Computed values

When an O vacancy with added NH near the interface of amorphous SiO2 on amorphous InGaZnO4 (2.2 Å into the amorphous InGaZnO4 from interface 1) is calculated with TASK (remark: one site in one model; the glass itself may hold the carrier; the passivant doesn't stay bonded at the defect; includes a wider rearrangement of the stack; an unsure charge correction; the same calculation in HSE06 missed its lab check), the Fermi level above the amorphous InGaZnO₄ VBM at which charge states +5 and 0 have equal formation energy is 0.67 eV. When O-site C with added H close to the a-Al₂O₃/a-InGaZnO₄ interface (0.1 Å into the amorphous InGaZnO4 from interface 2) is calculated with HSE06 (remark: one site in one model; one charge is only metastable; the glass itself may hold the carrier; the defect moves or rebonds away from this site; its depth differs with its charge; this method missed its lab check), the Fermi level above the amorphous InGaZnO₄ VBM at which charge states +3 and -1 have equal formation energy is 2.83 eV.